Simulation summary

intermediate of the SiH2(OH)-SnH3 + F⁻ reaction (Si–Sn cleavage, aqueous, SiGeSn cluster model), 3 further explicit waters, etchant at 1 mol/L, direct path with no adduct; at this point: with the bond broken and a new group on the center | ωB97M-V/SMD//B3LYP-D4 | IAO partial charge of the central Si 1.43 e | leaving-tin IAO charge -0.15 e | Si-F Wiberg bond order (new bond) 0.59
H-saturated Ge(100)-(2×1) dimer surface, one H per dimer atom, reaction Ge-H* + ZnEt2 → Ge-ZnEt* + C2H6 (ligand exchange on a hydrogen-ended surface), 1.28 nm² simulation cell | r2SCAN+rVV10 | transition-state interatomic distance of the H–C bond made in the reaction 1.61 Å | transition-state interatomic distance of the Zn–Ge bond made in the reaction 2.72 Å | d(Ge–H) at the TS (bond cleaved) 1.93 Å | d(Zn–C) at the TS (bond cleaved) 2.10 Å | lower bound on ν_imag at the transition state 1139 cm^-1
a-Si3N4 with 4.3 NH2/nm² and 4.3 NH/nm², reaction N-H* + HfCl4 → N-HfCl3* + HCl at a full inhibitor layer of butanoic acid (bound by nPrCOOH + NH2* → C4H7O2* + NH3; 4.3 per nm²), less one molecule per cell,, 1.16 nm² supercell, gas pressure 10 Pa | transition-state theory on HSE06-D3(BJ)//r2SCAN+rVV10 (remark: not checked against measurements; its edge-sharing tetrahedra may be unusually reactive; one patch of a glass that a learned potential made; the slab has a lower form; with estimated vibrations) | Arrhenius parameter Ea for the rate constant from the adsorbed state at 250 °C 1.70 eV | log k (base 10, k in s⁻¹) for the surface reaction from the adsorbed state at 250 °C -3.3 | base-10 logarithm of the reverse rate coefficient in s⁻¹ at 250 °C 7.6 | log10 of the reaction probability at 250 °C -5.5
tetragonal (P42/nmc) Hf0.5Zr0.5O2 doped with 6.25 at.% Ti (cation basis), film constrained in plane to the (111) net of the polar phase, biaxially strained by +3%, own lowest-energy orientation, alloy modeled by one Hf15Zr15Ti2O64 SQS | r2SCAN+rVV10 (remark: the tetragonal cell is distorted, and is tetragonal only on average) | Z*(Ti), mean 5.23 e | Z*(Hf), mean 5.23 e | Z*(Zr), mean 5.33 e | Z*(O), mean -2.64 e